When ordered V2W2.5Mo0.5 (space group #123) is calculated with DFT (r2SCAN), the DOS at EF with SOC is 0.58 per eV per atom.
When UHg2RbCl6 (space group #164) is calculated with r2SCAN+rVV10, the modulus of the U atomic spin moment with SO coupling is 1.00 μB.
We ran DFT (r2SCAN) on WPt (space group Amm2) and found that its electronic density of states at the Fermi level N(EF) is 0.58 per eV per atom.
When CaGeSe2 (space group #31) is calculated with r2SCAN+rVV10, the K/G is 1.59, the P-wave velocity VP is 4.46 km s⁻¹, the vt is 2.61 km s⁻¹, the Debye velocity is 2.89 km s⁻¹, the Debye temperature is 296 K and the minimum lattice thermal conductivity is 0.64 W m-1 K-1.
When CsSeO2F (space group #11) is calculated with r2SCAN+rVV10, the Vzz at the O nucleus is 12.2 ×10²¹ V/m², the η of the EFG at O is 0.47, the O quadrupolar coupling constant CQ (absolute value) is 7.57 MHz, the highest ν_NQR(O) is 2.18 MHz, the Vzz at the F nucleus is 16.3 ×10²¹ V/m² and the η of the EFG at F is 0.00.
We ran r2SCAN+rVV10 on Sr2Cs3Br7 (space group #139) and found that its average electron effective mass is 0.39 mₑ.
We ran DFT (r2SCAN) on Ca3Ag2Au4 (space group C2/m) and found that its Vzz at the Ag nucleus is 6.20 ×10²¹ V/m² and its η of the EFG at Ag is 0.05.
We ran hybrid DFT (HSE06) on Cs5SbS4Br2 (space group #38) and found that its calculated direct gap Eg^dir is 3.59 eV, its bandgap calculated with spin–orbit coupling (SOC) is 3.58 eV and its calculated direct gap Eg,dir with spin-orbit coupling included is 3.59 eV.
When Ti2Si (space group #189) is calculated with DFT (r2SCAN), the stiffness coefficient c11 is 279 GPa, the stiffness coefficient c12 is 90.9 GPa, the stiffness coefficient c13 is 101 GPa, the stiffness coefficient c33 is 197 GPa and the stiffness coefficient c44 is 103 GPa.
When La2MgSn8 (space group P4/mmm) is calculated with DFT (r2SCAN), the average QTAIM charge of La is 1.34 e, the average QTAIM charge of Mg is 1.54 e and the average QTAIM charge of Sn is -0.53 e.
When C7H7ClO4 (space group #2) is calculated with r2SCAN+rVV10, the Vzz at the Cl nucleus is 35.4 ×10²¹ V/m², the η of the EFG at Cl is 0.07, the Cl quadrupolar coupling constant CQ (absolute value) is 70.0 MHz and the highest ν_NQR(Cl) is 35.0 MHz.
When ThAg2Cs2S4 (space group #12) is calculated with r2SCAN+rVV10, the Bader volume averaged over Cs sites is 36.0 Å³, the Bader volume averaged over Ag sites is 19.4 Å³, the Bader volume averaged over Th sites is 20.7 Å³ and the Bader volume averaged over S sites is 29.2 Å³.
We ran DFT (r2SCAN) on BiSn3Pd4Sr2 (space group #115) and found that its energy width ΔE of the hyperbolic window is 0.00 eV and its mean interband ε″ (800–2500 nm) is 37.
When SrO (strontium oxide) (space group #194) is calculated with r2SCAN shifted to the HSE06 gap, the threshold energy for direct absorption of 1 per micrometer is 4.60 eV, the calculated absorption onset energy minus bandgap is 0.08 eV, the threshold energy for direct absorption of 10 per micrometer is 4.94 eV, the optical absorption coefficient for vertical transitions at a wavelength of 589 nm is 0.00 per μm and the limiting efficiency of a 0.5-micrometre-thick solar cell based on the direct absorption spectrum is 0.0 %.
When NiCd2TeO6 (space group #14) is calculated with r2SCAN+U, the mh* along b is 2.3 mₑ, the effective hole mass along a direction 4° from the a axis is 2.4 mₑ and the mh* (4° from c*) is 7.7 mₑ.
We ran DFT (r2SCAN) on Cr2LaSi2C (space group #123) (remark: metallic, and in good metals electrons carry most of the heat) and found that its K/G is 1.40, its P-wave velocity VP is 6.96 km s⁻¹, its vt is 4.21 km s⁻¹, its Debye velocity is 4.65 km s⁻¹, its Debye temperature is 562 K and its minimum lattice thermal conductivity is 1.4 W m-1 K-1.
We ran DFT (r2SCAN) on Pt2Mg8Si (space group #71) and found that its ε2^inter(3 eV) is 12 and its ε2^inter(5 eV) is 4.1.
We ran DFT (r2SCAN) on BaPtO3 (barium platinate) (space group #12) and found that its Vzz at the Ba nucleus is 9.24 ×10²¹ V/m², its η of the EFG at Ba is 0.09, its Ba quadrupolar coupling constant CQ (absolute value) is 52.7 MHz and its highest ν_NQR(Ba) is 26.4 MHz.
We ran r2SCAN+rVV10 on Y7SbSe5 (space group Cmcm) and found that its Y–Se nearest-neighbor distance is 2.78 Å and its Y–Sb nearest-neighbor distance is 3.03 Å.
When TaTi5C6 (space group #12) is calculated with DFT (r2SCAN), the average QTAIM charge of Ti is 1.79 e, the average QTAIM charge of Ta is 2.08 e and the average QTAIM charge of C is -1.84 e.
We ran r2SCAN+U on Mg4VO5 (space group I4/m) and found that its electron effective mass in the ab plane is 0.37 mₑ and its electron effective mass along the c axis is 0.41 mₑ.
When MnCu3S4 (space group #215) is calculated with hybrid DFT (HSE06), the calculated direct gap Eg^dir is 0.82 eV.
We ran DFT (r2SCAN) on Pd5Sb2Se2 (space group C2/m) and found that its average QTAIM charge of Pd is -0.12 e, its average QTAIM charge of Sb is 0.56 e and its average QTAIM charge of Se is -0.26 e.
When AmRa5O6 (space group #12) is calculated with DFT (r2SCAN), the atomic volume is 22.0 Å³ per atom.
When ScCuAuAl (space group F-43m) is calculated with DFT (r2SCAN), the ε2^inter(3 eV) is 10 and the ε2^inter(5 eV) is 8.5.
When KCs3Te2O8 (space group #164) is calculated with DFT (r2SCAN), the n(Te 5p) per atom summed over filled states is 1.4, the barycentre of the filled part of the Te 5p band referenced to the valence band edge Ev is -3.36 eV, the n(O 2p) per atom summed over filled states is 5.0 and the barycentre of the filled part of the O 2p band referenced to the valence band edge Ev is -1.08 eV.
We ran DFT (r2SCAN) on InMnTa6 (space group #200) and found that its shear elastic modulus is 99.7 GPa, its E is 252 GPa, its Poisson's ratio is 0.27, its ρ_calc is 14.6 g/cm3, its K is 179 GPa and its A^U is 0.28.
When NpHgRb2Cl6 (space group #146) is calculated with r2SCAN+U, the E_hull is 103 meV atom⁻¹ and the ρ_calc is 3.34 g/cm3.
We ran DFT (r2SCAN) on TbDyO2CN2 (space group #156) and found that its n-type DOS effective mass is 0.76 mₑ, its conduction band effective density of states Nc at 300 K is 1.7e+19 cm⁻³, its energy offset of the second conduction band from the first is 1.17 eV, its effective mass of holes is 2.9 mₑ, its hole density-of-states effective mass is 7.6 mₑ and its effective density of states in the valence band at 300 K is 5.3e+20 cm⁻³.
When Chevrel-phase MnMo6Se8 (space group R-3) is calculated with DFT (r2SCAN), the magnetization M is 0.00 μB/atom.
When RhNiCoNb (space group #47) is calculated with DFT (r2SCAN), the stiffness coefficient c11 is 337 GPa, the stiffness coefficient c12 is 174 GPa, the stiffness coefficient c13 is 192 GPa, the stiffness coefficient c22 is 349 GPa, the stiffness coefficient c23 is 160 GPa and the stiffness coefficient c33 is 387 GPa.
We ran DFT (r2SCAN) on BaNi2Sb2 (space group I4/mmm) and found that its energy width ΔE of the hyperbolic window is 0.00 eV and its mean interband ε″ (800–2500 nm) is 23.